## Cr2Se3 (space group P-31c)
PBEsol results
computed band gap: 0.0 eV

## Sc3Au2Al4 (space group C2/m), on the lattice of Sc3Au2Ga4
HSE06 results
computed band gap: 0.0 eV

## V₅Nb (space group No. 164), +2% strain along [0001], no Poisson relaxation
LDA+SOC results
computed band gap: 0.0 eV

## Al₁₁Cr₄ (space group No. 2)
PBEsol+DMFT results
computed band gap: 0.0 eV

## Sn₈TeO₇ (space group No. 8)
HSE06 results
computed band gap: 1.5 eV

## CoFePI, atomically thin sheet
r2SCAN results
remark: doubtful
computed band gap: 0.0 eV

## AuNCO (space group R-3), on the lattice of AgNCO
HSE06+D3(BJ) results
computed band gap: 2.8 eV

## C₂₈H₂₆Pb₂ (space group No. 2)
r2SCAN+D3(BJ) results
computed band gap: 0.9 eV

## Al₆CoFeMn₄ (space group No. 38)
HSE06 results
computed band gap: 0.0 eV

## Ag₃Pd₂ (space group No. 166)
PBEsol results
computed band gap: 0.0 eV

## Mo₃S₄Se₂ (space group No. 8), ε_biax = +3% in the (001) plane
r2SCAN+rVV10 results
computed band gap: 1.0 eV

## CdMgGe₂As₄ (space group No. 1)
HSE06 results
computed band gap: 1.0 eV

## TiMnCl₆ (space group No. 148), sheared by +3.38% between the [11-20] and [0001] axes
DD-RSH-CAM results
computed band gap: 3.7 eV

## Bi₄Mg₄Na₂KCs (space group No. 107)
PBE0 results
computed band gap: 1.2 eV

## Ge₂H₂Cl₄ (space group No. 14)
LDA results
computed band gap: 3.5 eV

## Cd₂BaTl₂Se₄ (space group No. 12), constrained to the Cs₂BaCd₂Se₄ lattice
HSE06 results
computed band gap: 2.4 eV